Calculated properties

- monoclinic InGaS2Te (Cc): optPBE-vdW energy of mixing ΔE_mix (reference states: Ga2S2Te and In2S2Te, both in space group I41md) 1.257 meV/atom
- In3GaS4Te2 (Cm): DFT-HSE06 (remark: doubtful: it includes the strain energy of another functional's geometry) energy of mixing ΔE_mix (reference states: Ga2S2Te and In2S2Te, both in space group I41md) -0.263 meV/atom